First-principles data

## low-density amorphous InGaZnO4 (5.53 g/cm³), Ga atom (neighbours O at 1.88, 1.89, 1.92, 1.95 and 2.00 Å; nearest metal In at 2.90 Å), defect-free, melt-quenched sample 3
HSE06 ΔSCF on r²SCAN geometries results
remark: not checked against measurements; a learned potential made the glass
core-level Ga 2p binding-energy shift (relative to its element's mean in the defect-free film): 0.14 eV